Crystal  Case  Functional  Remark  Result
transition state 2 of the aqueous Si(NH<sub>2</sub>)<sub>2</sub>(OH)-NH<sub>2</sub> + H<sub>3</sub>PO<sub>4</sub> reaction (Si-N cleavage, silicon nitride cluster model)  3 further explicit waters, etchant at 1 mol/L, associative path; at this point: Si-N breaks  ωB97M-V/SMD//B3LYP-D4  -  Si–N(leaving group) Wiberg bond index 0.08; IAO charge on the central Si atom 1.87 e; IAO charge q(N) of the leaving atom -0.86 e
first transition state in the aqueous cleavage of the Si-N bond of SiF3-NHSiH3 (a cluster model of silicon nitride) by F⁻ with NH4⁺  3 further explicit waters, etchant at 1 mol/L, its parts already together, associative path; at this point: Si-F forms  ωB97M-V/SMD//B3LYP-D4  -  Si–N(leaving group) Wiberg bond index 0.86; IAO charge on the central Si atom 2.06 e; IAO charge q(N) of the leaving atom -1.22 e; WBI of the forming Si–F bond 0.04
fifth transition state in the aqueous cleavage of the Si-N bond of Si(NHSiH3)2(NH2)-NH2 (a cluster model of silicon nitride) by water (helped by H2PO4⁻)  3 further explicit waters, etchant at 1 mol/L, associative path; at this point: Si-O breaks  ωB97M-V/SMD//B3LYP-D4  -  Si–N(leaving group) Wiberg bond index 0.44; IAO charge on the central Si atom 1.74 e; IAO charge q(N) of the leaving atom -0.77 e
the second transition state in the aqueous cleavage of the Si-N bond of Si(NHSiH3)2(NH2)-NH2 (a cluster model of silicon nitride) by HF  3 further explicit waters, etchant at 1 mol/L, associative path; at this point: Si-N breaks  ωB97M-V/SMD//B3LYP-D4  -  Si–N(leaving group) Wiberg bond index 0.11; IAO charge on the central Si atom 1.82 e; IAO charge q(N) of the leaving atom -0.84 e
first intermediate in the aqueous cleavage of the Si-N bond of Si(NH2)3-NHSiH3 (a cluster model of silicon nitride) by H3PO4 with H3O⁺  3 further explicit waters, etchant at 1 mol/L, its parts already together, associative path; at this point: adduct  ωB97M-V/SMD//B3LYP-D4  -  Si–N(leaving group) Wiberg bond index 0.81; IAO charge on the central Si atom 1.74 e; IAO charge q(N) of the leaving atom -1.18 e; WBI of the newly formed Si–O bond 0.60
the first intermediate in the aqueous cleavage of the Si-N bond of Si(NHSiH3)3-NH2 (a cluster model of silicon nitride) by F⁻  3 further explicit waters, etchant at 1 mol/L, associative path; at this point: adduct  ωB97M-V/SMD//B3LYP-D4  -  Si–N(leaving group) Wiberg bond index 0.62; IAO charge on the central Si atom 1.72 e; IAO charge q(N) of the leaving atom -0.98 e; WBI of the newly formed Si–F bond 0.35
aqueous Si(NH2)2F-N(SiH3)2  before any attack on the bond shown by the dash  ωB97M-V/SMD//B3LYP-D4  -  Si–N(leaving group) Wiberg bond index 0.73; IAO charge on the central Si atom 1.84 e; IAO charge q(N) of the leaving atom -1.35 e; HOMO energy -9.844 eV; LUMO eigenvalue (state may have diffuse character) 0.848 eV
first TS of Si-N bond scission by HCl in aqueous solution (Si(OH)<sub>3</sub>-NH<sub>2</sub> cluster model of silicon nitride)  3 further explicit waters, etchant at 1 mol/L, its parts already together, associative path; at this point: Si-Cl forms  ωB97M-V/SMD//B3LYP-D4  -  Si–N(leaving group) Wiberg bond index 0.50; IAO charge on the central Si atom 1.82 e; IAO charge q(N) of the leaving atom -0.78 e; WBI of the forming Si–Cl bond 0.35
fifth intermediate in the aqueous cleavage of the Si-N bond of Si(NH2)3-NHSiH3 (a cluster model of silicon nitride) by acetic acid  3 further explicit waters, etchant at 1 mol/L, associative path; at this point: adduct  ωB97M-V/SMD//B3LYP-D4  -  Si–N(leaving group) Wiberg bond index 0.40; IAO charge on the central Si atom 1.70 e; IAO charge q(N) of the leaving atom -0.92 e
first transition state in the aqueous cleavage of the Si-N bond of Si(NH2)2F-NHSiH3 (a cluster model of silicon nitride) by HF2⁻ with NH4⁺  3 further explicit waters, etchant at 1 mol/L, its parts already together, associative path; at this point: Si-F forms  ωB97M-V/SMD//B3LYP-D4  -  Si–N(leaving group) Wiberg bond index 0.84; IAO charge on the central Si atom 1.90 e; IAO charge q(N) of the leaving atom -1.20 e; WBI of the forming Si–F bond 0.05
second intermediate in the aqueous cleavage of the Si-N bond of Si(NH2)2(OH)-NHSiH3 (a cluster model of silicon nitride) by H3PO4 with H3O⁺  3 further explicit waters, etchant at 1 mol/L, its parts already together, associative path; at this point: adduct  ωB97M-V/SMD//B3LYP-D4  -  Si–N(leaving group) Wiberg bond index 0.48; IAO charge on the central Si atom 1.83 e; IAO charge q(N) of the leaving atom -0.93 e
the first transition state in the aqueous cleavage of the Si-N bond of Si(NHSiH3)3-NH2 (a cluster model of silicon nitride) by water (helped by NH4⁺)  3 further explicit waters, etchant at 1 mol/L, associative path; at this point: Si-O forms and H transfer  ωB97M-V/SMD//B3LYP-D4  the vibrations don't confirm a saddle  Si–N(leaving group) Wiberg bond index 0.54; IAO charge on the central Si atom 1.74 e; IAO charge q(N) of the leaving atom -0.78 e; WBI of the forming Si–O bond 0.11
first transition state in the aqueous cleavage of the Si-N bond of Si(NHSiH3)2F-NHSiH3 (a cluster model of silicon nitride) by water (helped by F⁻)  3 further explicit waters, etchant at 1 mol/L, associative path; at this point: Si-O forms and H transfer  ωB97M-V/SMD//B3LYP-D4  -  Si–N(leaving group) Wiberg bond index 0.78; IAO charge on the central Si atom 1.82 e; IAO charge q(N) of the leaving atom -1.19 e; WBI of the forming Si–O bond 0.12
the third transition state in the aqueous cleavage of the Si-N bond of Si(SiH3)(NH2)2-NHSiH3 (a cluster model of silicon-rich nitride) by H3PO4  3 further explicit waters, etchant at 1 mol/L, associative path; at this point: 3 H transfers  ωB97M-V/SMD//B3LYP-D4  -  Si–N(leaving group) Wiberg bond index 0.66; IAO charge on the central Si atom 1.35 e; IAO charge q(N) of the leaving atom -1.07 e
second reaction intermediate for cleavage of the Si–N bond in Si(NH<sub>2</sub>)<sub>3</sub>-NHSiH<sub>3</sub> (silicon nitride cluster model) by H<sub>2</sub>F<sub>3</sub>⁻ in aqueous solution  3 further explicit waters, etchant at 1 mol/L, associative path; at this point: adduct  ωB97M-V/SMD//B3LYP-D4  -  Si–N(leaving group) Wiberg bond index 0.53; IAO charge on the central Si atom 1.77 e; IAO charge q(N) of the leaving atom -0.99 e; WBI of the newly formed Si–F bond 0.48
first transition state for Si-N bond breaking in silicon nitride wet etching (cluster model Si(NH<sub>2</sub>)<sub>2</sub>F-NH<sub>2</sub>, aqueous, H2O attack assisted by H<sub>3</sub>PO<sub>4</sub>)  3 further explicit waters, etchant at 1 mol/L, associative path; at this point: Si-O forms  ωB97M-V/SMD//B3LYP-D4  -  Si–N(leaving group) Wiberg bond index 0.57; IAO charge on the central Si atom 1.91 e; IAO charge q(N) of the leaving atom -0.81 e; WBI of the forming Si–O bond 0.05